DFT results

Task: estimate the WC result for Rh3 Sc1 Y2(110) in P4/mmm, #123 (film thickness 9.3 Å).
Answer: work function φ 3.2 eV

Task: estimate the r2SCAN+rVV10 result for Co1 Ni5 Pd2(001) in Immm, #71 (film thickness 15.0 Å).
Answer: work function φ 4.6 eV

Q: What does GGA-PBEsol give for Ru1 Zn3(100) in I4/mmm, #139 (film thickness 3.7 Å)?
A: The work function φ is 3.9 eV.

Q: What does HSE06 hybrid DFT give for Mo1 Ta3 W4(110) in P4/mmm, #123 (film thickness 9.0 Å)?
A: The work function φ is 4.8 eV.

Q: What does HSE06 hybrid DFT give for Pd1 Pt1 Se3 Te1(010) in Pc, #7 (film thickness 6.0 Å)?
A: The work function φ is 4.7 eV.

Task: estimate the GGA-PBEsol result for In1 Mg1 Sc3(001) in Cmcm, #63 (film thickness 9.3 Å).
Answer: work function φ 3.6 eV

Task: estimate the MS-PBEl result for Ag4 Pd3(010) in Immm, #71 (film thickness 9.9 Å).
Answer: work function φ 4.6 eV

Q: What does vdW-DF give for Ca1 Cu2 Ga2 Sc1(11-20) in P-3m1, #164 (film thickness 6.4 Å)?
A: The work function φ is 3.6 eV.

Task: estimate the HSE06 hybrid DFT result for the (11-20) surface of Ba2Pd6SiAs in R-3m (10.0 Å film).
Answer: work function φ 3.7 eV

Task: estimate the WC result for Ni4 Ti1(110) in I4/m, #87 (film thickness 11.9 Å).
Answer: work function φ 4.3 eV

Q: What does GGA-PBEsol give for Al1 Mg1 Ni2(110) in P4/mmm, #123 (film thickness 4.1 Å)?
A: The work function φ is 4.1 eV.

Task: estimate the GGA-PBEsol result for a (100) film of Mg3La2Pd2 (about 14 Å thick (on the ordered crystal's own axes), with Ce for the outermost La).
Answer: work function φ 3.1 eV

Q: What does r2SCAN+SOC give for Hf1 Sc1 Zr2(001) in Pnma, #62 (film thickness 6.4 Å)?
A: The work function φ is 3.2 eV.

Task: estimate the r2SCAN meta-GGA result for Cu1 Rh3(11-20) in R-3m, #166 (film thickness 8.0 Å).
Answer: work function φ 4.4 eV

Task: estimate the HSE06 hybrid DFT result for the (101) surface of Sr2Ag2In in P4/mbm (9.4 Å film).
Answer: work function φ 2.7 eV

Q: What does r2SCAN+rVV10 give for Sb-site Ge in a sheet of Sb1 Sc1 Se3 (1 out of 4) (remark: doubtful)?
A: The work function φ is 5.9 eV.

Task: estimate the SOGGA result for In1 Pd2 Ti2(100) in P4/mbm, #127 (film thickness 14.7 Å).
Answer: work function φ 3.9 eV

Q: What does HSE06 hybrid DFT give for the (100) surface of Ba2CuO3 in Immm (5.6 Å film) (remark: doubtful)?
A: The work function φ is 2.9 eV.

Task: estimate the DFT-LDA result for an atomically thin sheet of Hf1 Te6 Ti1 Zr1 in Cm, #8 (2-layer).
Answer: work function φ 5.1 eV

Q: What does HSE12 give for NaCl-type gallium(III) nitride(110) (film thickness 4.5 Å)?
A: The work function φ is 5.0 eV.
As measured, GaN (P63mc) has a work function of 4.1 eV.

Task: estimate the GGA-PBEsol result for the (100) surface of LaCuAuGe2 in I-4m2 (8.5 Å film).
Answer: work function φ 4.0 eV

Task: estimate the GGA-PBEsol result for a (111) slab of Ir3 Rh1 (thickness of about 9 Å, with substitution of the outermost Rh by Zr).
Answer: work function φ 4.7 eV

Q: What does HSE06 hybrid DFT give for Ca1 Co2 P1 Si1(100) in I4mm, #107 (film thickness 5.7 Å)?
A: The work function φ is 3.9 eV.

Q: What does optPBE-vdW give for Nb1 Sn2(101) in I4/mcm, #140 (film thickness 10.8 Å)?
A: The work function φ is 4.4 eV.

Task: estimate the vdW-DF-cx result for Al3 Co2 Ti3(10-10) in P-62m, #189 (film thickness 17.4 Å).
Answer: work function φ 4.1 eV

Task: estimate the r2SCAN meta-GGA result for Al3 Co3 Ni1(11-20) in R3m, #160 (film thickness 4.0 Å) (remark: doubtful).
Answer: work function φ 4.3 eV

Q: What does GGA-PBEsol give for zirconium(IV) telluride(010) in C2/m, #12 (film thickness 11.6 Å)?
A: The work function φ is 4.6 eV.

Q: What does r2SCAN meta-GGA give for Ge1 La1 Pd2 Sb1(110) in P4/nmm, #129 (film thickness 6.7 Å)?
A: The work function φ is 4.0 eV.

Task: estimate the DFT-LDA result for an atomically thin sheet of Hf1 S6 V1 Zr1 in R3, #146 (2-layer).
Answer: work function φ 6.1 eV

Q: What does rMS-RPBEl give for Au1 Cu2 Zn1(100) in I4/mmm, #139 (film thickness 3.8 Å) (remark: doubtful)?
A: The work function φ is 4.5 eV.

Q: What does GGA-PBEsol give for Bi1 Hf1 Ti1(100) in Pnma, #62 (film thickness 10.9 Å)?
A: The work function φ is 3.3 eV.

Q: What does r2SCAN+SOC give for a neutral Te vacancy in a sheet of Mo2 Nb1 Se4 Te2 (27-atom simulation cell)?
A: The work function φ is 5.3 eV.